First-principles data

- bare cubic TaN(100), distorted versus methylated amorphous SiO2 (a model of SiOCH), with 2.8 Si-CH3 and 1.4 OH per nm², initial uptake of tricarbonyl(2,3-dimethylbutadiene)ruthenium with no inhibitor, p_precursor = 10 Pa: transition-state theory on rev-vdW-DF2//r2SCAN+rVV10 (no better than guessing on published processes) (remark: this method missed its lab check on sticking probabilities; first steps on ideal surfaces, not a film's selectivity; one patch of a glass that a learned potential made; the slab may have a lower form; this approach missed its lab check on selectivity; uptake on SiOCH may be too low; uptake on TaN(100) may be too high) log10 of the uptake rate ratio, TaN(100) versus SiOCH, 150 °C 14.3